Mo5Ag2 in I4/mmm, In substituting for Ag, 1 in 10
functional: r²SCAN
ΔE_sub: -1.0 eV